We ran GGA-PBEsol on Mg₂HgZn₂Se₅ [#119] and found that its hole conductivity effective mass (directional harmonic mean) is 0.297 m0, its Hill shear modulus is 18.89 GPa, its aggregate Young's modulus Y (VRH) is 50.81 GPa, its C11 is 86.05 GPa and its C12 is 29.86 GPa.
We ran SevenNet-0 (machine-learned potential) on CdNiC2O6 [R-3] (-2% biaxial strain in the (0001) plane) and found that its volume is 10.4 Å³/atom.